Simulation summary

[In(C5H7O2)(H2O)4]²⁺ in aqueous solution, octahedral, singlet, ligand bound by 2 carbonyl O; ligand, in any protonation state: acetylacetonate
functional: B3LYP-D4/C-PCM with 12 explicit outer waters
mean bond length from In to the ligand's carbonyl O: 2.162 Å
mean bond length from In to water: 2.204 Å
number of hydrogen bonds donated to the outer waters: 8
number of hydrogen bonds accepted from the outer waters: 3

[In(CH4N2O)(H2O)5]3+ (solvent: water), octahedral, singlet, ligand bound by 1 carbonyl O; ligand, in any protonation state: urea
functional: B3LYP-D4/C-PCM with 12 explicit outer waters
mean bond length from In to the ligand's carbonyl O: 2.145 Å
mean bond length from In to water: 2.205 Å
number of hydrogen bonds donated to the outer waters: 12
number of hydrogen bonds accepted from the outer waters: 3